Calculated properties

At the DFT (r2SCAN) level, CeNi4Ga (space group Cmmm) shows an atomic volume of 14.0 Å³ per atom. According to r2SCAN+U, MnNiTl2O6 (space group P21/m, monoclinic) has an atomic volume of 11.0 Å³ per atom. At the r2SCAN+rVV10 level, Ni2Lu4C4N (space group Pmm2, orthorhombic) shows an atomic volume of 12.6 Å³ per atom. According to DFT (r2SCAN), LiSi8 (space group P-6m2, hexagonal) has an atomic volume of 18.4 Å³ per atom. According to DFT (r2SCAN), NiBiTe (space group P213, cubic) has an atomic volume of 22.5 Å³ per atom. At the DFT (r2SCAN) level, CsThAu4 (space group P6/mmm) shows an atomic volume of 29.2 Å³ per atom. At the DFT (r2SCAN) level, MoMgPb2O6 (space group R3, rhombohedral) shows an atomic volume of 12.8 Å³ per atom. According to DFT (r2SCAN), Na2NiAs2 (space group Cmcm) has an atomic volume of 20.9 Å³ per atom.